First-principles data

[rev-vdW-DF2] TiCpNCl2 adsorbed on N/Ti-terminated TiN(100): net atoms-in-molecules (AIM) charge of the adsorbate = -1.15 e, work function change upon adsorption at one adsorbate per 1.07 nm² = 0.55 eV, harmonic ν_max of the adsorbate = 3163 cm^-1
[r2SCAN on HSE06 geometries] orthorhombic HfO₂ (Pca2₁), Hf-site vacancy, charge -3, spin 1/2, about C1 symmetry (remark: this charge is never the stable one; the electron may be partly the host's own): combined contribution of all hafnium atoms to the net spin magnetisation = -0.02 electrons, combined contribution of all oxygen atoms to the net spin magnetisation = 1.02 electrons
[DFT-r2SCAN] InGaZnO4 (P2/m), Mg on Zn's site next to interstitial O, with its cations ordered, in its lowest form at each charge (remark: the pair may not be bound; not checked against measurements): relaxation volume ΔV_rel of the 0 charge state = 8.2 Å³, slope of the defect formation energy versus biaxial strain in the (001) plane (tensile positive) for charge state 0 = -124 meV/%, formation energy change per unit tensile strain under [100] uniaxial stress, defect charge 0 = -49 meV/%
[r2SCAN+rVV10] (2×1) Si(100) with one chlorine atom chemisorbed on each atom of the surface dimers, etch step (*Si)2(*SiCl)Si• + ClF3(g) → (*Si)2(*SiCl)SiF + ClF2(g) (the dangling bond taking F from ClF3), 1.18 nm² cell (remark: this method missed its lab check on barriers; a structure isn't fully relaxed; no saddle was found; other bonds change too; semilocal DFT tends to lower or remove radicals' barriers): ΔE_overall (maximum of later-state minus earlier-state energy, incl. desorption) = 2.42 eV
[rev-vdW-DF2] Al(acac)(CH3) adsorbed on Ru(10-15), acac: acetylacetonate (remark: some starts fell apart, so it may be short-lived): net atoms-in-molecules (AIM) charge of the adsorbate = -0.07 e, work function change upon adsorption at one adsorbate per 1.35 nm² = -0.82 eV, harmonic ν_max of the adsorbate = 3039 cm^-1
[LAK on r2SCAN geometries] amorphous multicomponent oxide with In, Ga and Zn cations in a mole ratio of 4:2:3, Ga atom (neighbours O at 1.84, 1.86 and 1.88 Å; H at 1.72 and 1.91 Å; nearest metal In at 3.02 Å; 1.72 Å from the defect) at an O vacancy holding two H (charge 0; as two H on metals; the missing O was bonded to 2 In and 2 Ga; nearest metals Ga at 1.7 Å, Ga at 2.2 Å, In at 2.4 Å, In at 2.4 Å and Zn at 3.6 Å) (remark: such values missed their lab check; a learned potential made the glass): C_Q(⁷¹Ga) = 23.6 MHz, EFG tensor asymmetry = 0.52
[DFT-r2SCAN] polar o-phase ZrO₂ with Ge replacing 12.5% of the cations plane by plane, in adjacent cation planes normal to its a axis, stress-free, Zr28Ge4O64 cell, uniform polarization reversal through the tetragonal structure (remark: not checked against measurements): energy barrier for polarization reversal = 46.3 meV per formula unit, energy of the polarization-reversed state with respect to the starting state, for a fixed dopant arrangement = 1.2 meV per formula unit, Psp (half the switching charge along c) = 35.0 μC cm⁻²
[PBEsol on r2SCAN geometries] hexagonal TaSi₂ (P6₂22), P_Si at the (0001) stacking fault, with a shift of 1/6[2-1-10] (remark: not checked against measurements): E_seg at the site nearest the fault plane, negative for binding = -0.104 eV, segregation energy at the lowest-energy site near the fault (negative = bound) = -0.149 eV
[PBE0-D3(BJ)//ωB97X-D3(BJ)] gas-phase dissociative electron attachment e⁻ + SnEt2Cl2 → SnEt2Cl + Cl⁻ (remark: not checked against measurements): thermochemical threshold Eth(0 K) = 0.50 eV
[r2SCAN-D4//PBE0-D3(BJ)] gas-phase reaction NbF5(SMe2) → NbF5 + Me2S (remark: not checked against measurements): bond dissociation enthalpy at 298 K = 87.3 kJ/mol
[rev-vdW-DF2] surface reaction CCCHCCC_ads → CHCCC_ads + C2_ads over Mo(321) (remark: this method missed its lab check): barrier height from the adsorbed reactant to the transition state = 0.66 eV
[PBEsol ΔSCF on r2SCAN+rVV10 geometries] dried amorphous SiO₂ surface with strained, exposed Si and a free OH density of 1.4 nm⁻², surface Si atom (bonded to 4 O, and to O of the adsorbate; 1.5 Å below the adsorbate-free surface's top heavy atom) beside intact adsorbed iPrOH, coverage 0.69 per nm² (remark: its lab check passed, but had no case like this; one small patch, and a learned potential made the glass; the surface is metastable, as it has a lower form; at best metastable, as a reacted form is lower): Si 2p3/2 BE (vs. E_vac of the adsorbate-free surface, one-point calibration to experiment) = 109.29 eV, Si 2p3/2 BE shift from the substrate signal = 0.72 eV
[HSE06 ΔSCF on r2SCAN+rVV10 geometries] gaseous 2,2,6,6-tetramethyl-3,5-heptanedione (enol) (Hthd), C atom (bonded to 3 H and C; C-C 1.54 Å; the lower in binding energy of 2 such; one of 3 alike), isolated molecule: vacuum-referenced C 1s core-level binding energy calibrated against one experimental peak = 290.40 eV, ΔBE(C 1s) vs. gas-phase CH₄ (reference C bonded to 4 H) = -0.44 eV
[rev-vdW-DF2] reaction IrH(PF3)4(g) + SiH3N(CH3)2(g) → IrSi(s) + HN(CH3)2(g) + 4 PF3(g) + 3/2 H2(g) (remark: this method missed its lab check, putting depositions too far uphill): electronic energy of reaction = 0.75 eV, thermodynamic driving force as ΔG of reaction at 200 °C, each gas at 1 bar = -2.63 eV, thermodynamic driving force as ΔG of reaction at 300 °C, each gas at 1 bar = -3.28 eV, thermodynamic driving force as ΔG of reaction at 400 °C, each gas at 1 bar = -3.91 eV
[r2SCAN+rVV10] initially bare W(110), after adsorbing 14.2 H per nm², reaction H(g) → H(surface), 0.85 nm² cell (remark: this method missed its lab check): mean ΔE_rxn from zero up to this coverage = -3.16 eV
[r2SCAN+rVV10] surface formed by adsorbing HBr on bare MgO(100) at an areal density of 11.4 nm⁻², 1.41 nm² cell (remark: a rebuilt layer, which a real surface needn't reach; from a provisional projection): mean Br-Mg ICOHP for added bromine bonded to 2 Mg = -1.31 eV, mean ICOBI per Br–Mg bond, added Br with 2 Mg neighbors = 0.19
[HSE06-D3(BJ)//r2SCAN+rVV10] β-Si₃N₄(0001) with NH₂ and NH coverages of 6.0 and 6.0 nm⁻², etch step (*N)2(*NH)SiF + NH3(g) → (*N)2SiF(NH2)···*NH2 (NH3 adding across the Si-N back bond (to *NH)), 1.50 nm² cell (remark: not checked against measurements): adsorption energy of the pre-reaction complex (negative if exothermic) = -0.33 eV, E(product) − E(separated reactants) = 1.35 eV
[r2SCAN+rVV10//rev-vdW-DF2] reaction CoCp2(g) → Co(s) + 15/2 C(s) + 5/2 CH4(g) (remark: this method missed its lab check, putting depositions too far uphill): electronic energy of reaction = -5.12 eV, thermodynamic driving force as ΔG of reaction at 200 °C, each gas at 1 bar = -5.77 eV, thermodynamic driving force as ΔG of reaction at 300 °C, each gas at 1 bar = -5.90 eV, thermodynamic driving force as ΔG of reaction at 400 °C, each gas at 1 bar = -6.01 eV
[r2SCAN + T-matrix and Boltzmann transport] zinc-blende AlP (F-43m), Sn on P's site, charge -1, no free-carrier scattering, 1e20 defects/cm³ (remark: this method missed its lab check on dopants that give free carriers): lattice thermal conductivity at 300 K with defect scattering from the mass difference only = 47.7 W/m-K
[rev-vdW-DF2] Ir(C₂H₄) on I/Ir(111) at an I precoverage of 3.9 atoms/nm², 1.03 nm² cell: shortest Ir(adsorbate)–Ir(surface) bond length = 2.50 Å, largest Ir-C bond length inside the adsorbate = 2.14 Å, intra-adsorbate C–H bond length = 1.09 Å, d(C–C) in the adsorbate = 1.43 Å
[LAK on r2SCAN geometries] In₂O₃ in the amorphous phase, O atom (bonded to 4 In; 3.99 Å from the defect) at an O vacancy (charge 0; the missing O was bonded to 3 In; nearest metals In at 1.5 Å, In at 1.8 Å, In at 3.0 Å, In at 3.6 Å and In at 3.7 Å) (remark: such values missed their lab check; a learned potential made the glass): ¹⁷O quadrupole coupling constant (C_Q) = -2.87 MHz
[r2SCAN-D4//ωB97X-D3(BJ)] gas-phase insertion pathway from BCl₃ + SiF₂ to BCl₂SiClF₂ (remark: the same calculation in ωB97M-V missed its lab check on activation energies): Δ‡H at 298 K (singlet PES, referenced to separated reactants) = 0.5 kJ/mol
[detailed balance with unit sticking on optB88-vdW//rev-vdW-DF2] AlCl₂F/γ-TiAl(110) (Al-terminated) (remark: the same calculation in rev-vdW-DF2 missed its lab check on binding energies): log10 of the desorption rate constant in s⁻¹ at 200 °C = -4.7, log10 of the desorption rate constant in s⁻¹ at 300 °C = -1.0, log10 of the desorption rate constant in s⁻¹ at 400 °C = 1.7
[r2SCAN with half a core hole] amorphous oxide of In and Ga in the atomic ratio 1:1, O atom (neighbours Ga at 1.81 Å (which has 4 O), Ga at 1.89 Å (5 O), In at 2.16 Å (6 O)), defect-free, quenched sample 3, 1 eV broadening, energy scale calibrated to ZnO's measured peak (remark: not checked against measurements; a learned potential made the glass): X-ray absorption cross-section σ at O K-edge peak 1 of 2 = 1.24 Mb, absolute height of the 2nd of 2 peaks in the oxygen K-edge absorption spectrum = 1.08 Mb